Simulation summary

1. zinc-blende InP in F-43m, Pt on In's site, net spin 2 μB at charge +1 and 3 μB at charge 0: DFT (r2SCAN) (remark: the spin is unsure; such values missed their lab check) emission linewidth at 0 K for electron capture by the +1 charge state 0.11 eV